DFT results

Crystal, Symmetry, Method, Result
RbC3O3N7, Pca21, DFT-HSE06, computed bandgap 3.44 eV
Ba2NpSnS6, "P2_1/c, no. 14", r²SCAN+rVV10, valence-band effective DOS at 300 K 9.6e+19 cm^-3; spacing between the uppermost valence band and the next one of like spin 0.00 eV; E_VBM − E_VBM(opposite spin) 0.53 eV